DFT results

With LAK with a full core hole on r2SCAN geometries, we obtain for an O atom (neighbours Ga at 1.88 Å (which has 4 O), Zn at 1.99 Å (4 O), Zn at 2.11 Å (4 O), In at 2.26 Å (5 O); 1.75 Å from the defect) at an O vacancy (charge +2; the missing O was bonded to 1 In and 2 Zn; nearest metals In at 2.2 Å, Zn at 2.4 Å, Zn at 2.5 Å, Ga at 2.7 Å and Ga at 2.8 Å) in InGaZnO4 in the amorphous state (remark: such values missed their lab check; a learned potential made the glass) an O K-edge XANES onset shift (same atom, with defect minus without) of -0.18 eV and a ΔE_centroid (O K-edge XAS, relative to the same atom without the defect) of 0.14 eV.